Calculated properties

gaseous c-C4H7F⁺, doublet, cation of: fluorocyclobutane; ωB97X-D3(BJ); lowest CH2 group spin population (Hirshfeld): 0.10; highest integrated spin density on one CH2 moiety (Hirshfeld partitioning): 0.37
gaseous c-C4H6F2⁺, doublet, cation of: 1,1-difluorocyclobutane; ωB97X-D3(BJ); lowest CH2 group spin population (Hirshfeld): 0.06; highest integrated spin density on one CH2 moiety (Hirshfeld partitioning): 0.39